DFT results

As measured, unstrained GaN (hexagonal, P63mc) has a band gap of 3.5 eV (0 K). Calculations on gallium nitride [No. 225] (in the unit cell of AlN) with HSE03 yield a computed band-gap energy of 2.66 eV.
Calculations on As1 Cu8 Sb3 [No. 99] with GGA-PBEsol yield a computed band-gap energy of 0.00 eV.
With GGA-PBE, we obtain for Ru2ClBr5 [Amm2] (-1.5% uniaxial strain along [100]) a computed band-gap energy of 0.00 eV.
With GLLB-SC, we obtain for Pb2HfTiO6 [Pmm2] (+1% biaxial strain in the (100) plane) a computed band-gap energy of 3.95 eV.
Calculations on Bi2 O8 Si1 W1 [No. 6] with PBE0@PBE yield a computed band-gap energy of 3.76 eV.
Calculations on Y2Sc3N5 [C2/m] (+3% uniaxial strain along [100], other dimensions held) with GGA-PBEsol yield a computed band-gap energy of 0.00 eV.
Calculations on Hf1 Ni2 Sn2 Ti1 [No. 31] with r²SCAN yield a computed band-gap energy of 0.50 eV.
With AM05, we obtain for Ge2 Se1 Te1 [No. 123] (pressurized to 1 GPa) a computed band-gap energy of 0.00 eV.